Simulation summary

## NaCl-type LuBi, (001)-oriented surface, 15.3 Å film
MACE-MPA-0 (machine-learned potential) results
surface energy γ: 0.44 J/m²

## In2AlAs3 (P3m1), (11-20) surface, 8.5 Å film
SevenNet-l3i5 (machine-learned potential) results
surface energy γ: 0.46 J/m²

## In2Ga3P2As3 (Imm2), (010)-oriented surface, 4.1 Å film
LAK results
remark: doubtful: it includes the strain energy of another functional's geometry
surface energy γ: 0.54 J/m²

## θ-Al2O3 (C2/m), (100) surface, 11.4 Å film
DFT (LDA) results
surface energy γ: 0.90 J/m²
observed: Al2O3 (phase not stated): mean surface energy = 0.905 J/m² (polycrystal)

## B1 ScS, (001)-oriented surface, 7.7 Å film
PET-OMAD-S (machine-learned potential) results
surface energy γ: 0.60 J/m²

## InGaPAs (R3m), (11-20)-oriented surface, 8.3 Å film
MACE-MPA-0 (machine-learned potential) results
surface energy γ: 0.49 J/m²

## wurtzite BP (P6_3mc), (10-10)-oriented surface, 8.3 Å film
WC results
remark: doubtful: it includes the strain energy of another functional's geometry
surface energy γ: 1.73 J/m²

## AlSb (F-43m), (110)-oriented surface, 13.1 Å film
PET-OMAD-S (machine-learned potential) results
surface energy γ: 0.61 J/m²

## GeSiO4 (Cmmm), (010)-oriented surface, 9.2 Å film
DFT-PBE results
remark: doubtful: it includes the strain energy of another functional's geometry
surface energy γ: 1.02 J/m²

## HfTi2N3 (P-3m1), (10-10)-oriented surface, 8.0 Å film
PET-OMAD-S (machine-learned potential) results
surface energy γ: 2.94 J/m²

## InTe (Fm-3m), (110)-oriented surface, 8.7 Å film
revPBE+D3(BJ) results
remark: doubtful
surface energy γ: 0.61 J/m²

## B2 FeRh (Pm-3m), (110)-oriented surface, 10.5 Å film
PET-OMat-S (machine-learned potential) results
surface energy γ: 1.92 J/m²

## cubic Na3Bi, (110)-oriented surface, 10.7 Å film
DFT-r2SCAN results
remark: doubtful: it includes the strain energy of another functional's geometry
surface energy γ: 0.38 J/m²

## AgCu2 (P-3m1), (11-20)-oriented surface, 5.4 Å film
PET-OMAD-S (machine-learned potential) results
surface energy γ: 1.46 J/m²

## WC-type WN, (11-20)-oriented surface, 14.3 Å film
PBE+rVV10L results
remark: doubtful: it includes the strain energy of another functional's geometry
surface energy γ: 2.13 J/m²

## CoCu (P-6m2), (11-20)-oriented surface, 6.2 Å film
MACE-MPA-0 (machine-learned potential) results
surface energy γ: 1.82 J/m²

## Ta2CAl (R-3m), (11-20)-oriented surface, 9.2 Å film
DFT-PBEsol results
surface energy γ: 2.79 J/m²

## hexagonal GaN, (10-10)-oriented surface, 5.6 Å film
Tersoff (force field) results
surface energy γ: 1.88 J/m²

## Rb2SnF6 (P-3m1), (10-10) surface, 10.7 Å film
PW91 results
surface energy γ: 0.22 J/m²

## tetragonal GeO2, (100)-oriented surface, 15.6 Å film
revPBE results
remark: doubtful: it includes the strain energy of another functional's geometry
surface energy γ: 0.58 J/m²

## YAlSi (Cmcm), (110)-oriented surface, 3.7 Å film
WC results
remark: doubtful: it includes the strain energy of another functional's geometry
surface energy γ: 1.60 J/m²

## hcp Ag (P6_3/mmc), (0001)-oriented surface, 14.1 Å film
SCC-DFTB (tight binding) results
surface energy γ: 1.08 J/m²
observed: Ag (Fm-3m): mean surface energy = 1.14 J/m² (crystal-vapour)

## CdZnPF (P-6m2), (11-20)-oriented surface, 4.0 Å film
PET-MAD-S 1.6 (machine-learned potential) results
surface energy γ: 0.36 J/m²

## hexagonal close-packed Zn, (0001)-oriented surface, 14.8 Å film
WC results
remark: doubtful: it includes the strain energy of another functional's geometry
surface energy γ: 0.52 J/m²
observed: surface energy = 0.575 J/m² (hcp, single crystal, (0001) face, cleavage)

## face-centered cubic Al, (001)-oriented surface, 6.0 Å film
MS2 results
remark: doubtful: it includes the strain energy of another functional's geometry
surface energy γ: 1.08 J/m²
observed: Al (Fm-3m): mean surface energy = 1.14 J/m² (at 23-32% of melting temperature, possibly oxidized surface, void annealing)

## tiemannite (HgSe), (110)-oriented surface, 8.7 Å film
DFT-PBEsol results
surface energy γ: 0.19 J/m²

## KCrS2 (R-3m), (11-20) surface, 7.2 Å film
MACE-MPA-0 (machine-learned potential) results
surface energy γ: 0.47 J/m²

## PdSe2 (Pa-3), (100) surface, 6.2 Å film
PET-OMat-S (machine-learned potential) results
surface energy γ: 0.19 J/m²

## MgIn (P4/mmm), (110)-oriented surface, 9.1 Å film
DFT-PBEsol results
surface energy γ: 0.68 J/m²

## β-Si3N4 (P63/m), (0001) surface, 4.3 Å film
DFT (LDA) results
surface energy γ: 3.27 J/m²
observed: Si3N4 (phase not stated): mean surface energy = 1.8 J/m² (clean powder surface)

## Na2Li2TeSe (R3m), (11-20)-oriented surface, 7.1 Å film
DFT-PBEsol results
surface energy γ: 0.29 J/m²

## TiSiC2 (P6_3mc), (10-10)-oriented surface, 8.3 Å film
PET-OMAD-S (machine-learned potential) results
surface energy γ: 1.73 J/m²